Simulation summary

According to HSE06@PBE, a Mg1 O3 Sn2(010) slab in P21/m (8.0 Å film) has a theoretical direct band gap of 2.499 eV.

At the PBEsol level, Ge1 Hf1 O8 Ti1 Zr1 in P2 shows a mass density of 5.753 g/cc, an avg. NN distance rNN of 1.928 Å, an a-axis lattice constant of 5.433 Å, a length of lattice vector b of 5.452 Å, a lattice parameter c of 5.715 Å and a conventional unit cell angle β of 117.9 °.

At the PW91 level, a wurtzite CdTe(10-10) slab (16.1 Å film) (remark: doubtful: it includes the strain energy of another functional's geometry) shows a surface energy of 0.26 J m-2.

At the PBE0@PBE level, In2GaN3 in Cmc21 shows a theoretical VBM–CBM gap of 1.71 eV.

At the HSE06@PBE level, a (110) surface slab of Mg1 O2 Zn1 (about 8 Å thick ({100} on the underlying cubic axes)) shows a CBM depth below vacuum of 2.88 eV.

At the PBEsol level, Ca1 Mn1 Zn2 in P4/nmm shows a formation energy per atom of 0.18 eV/atom.

At the PBE level, Cr1 S2 in I-42d shows an a-axis lattice constant of 5.491 Å, a lattice parameter c of 9.748 Å, a mass density of 2.624 g/cc, an avg. NN distance rNN of 2.180 Å and a separation of the closest pair of atoms of 2.180 Å.

According to PBEsol, Al2 Co1 Cu1 in P4/mmm has a cell volume per atom of 12.0 A^3/atom.